The etch step (*O)2SiF2 + NH3(g) → (*O)SiF2(NH2) + *OH (NH3 breaking the Si-O back bond; once the site has reacted with 1 HF) on α-cristobalite SiO2(101) with 4.9 single silanols per nm² (1.63 nm² cell) was studied in r²SCAN+rVV10 (remark: charges from the smooth valence density), where its Bader charge of the reacting Si atom at the transition state equals 3.24 e, its Bader charge of the reacting O atom at the transition state equals -1.53 e, its Bader charge of the reacting N atom at the transition state equals -1.60 e and its Bader charge of the reacting H atom at the transition state equals 0.62 e.
The reaction N-SiH3* + N → N-SiH2* + NH (hydrogen abstraction by a radical; following N-H* + SiH3(NiPr2) → N-SiH3* + HNiPr2; the grafted Si is bonded to one NH of the surface) on β-Si$_3$N$_4$(0001) with respective NH$_2$ and NH surface densities of 6.0 and 6.0 nm⁻² (1.50 nm² cell) was studied in r²SCAN+rVV10 (remark: charges from the smooth valence density), where its Bader charge of the reacting Si atom at the transition state equals 2.35 e, its Bader charge of the reacting H atom at the transition state equals -0.09 e and its Bader charge of the reacting N atom at the transition state equals -0.26 e.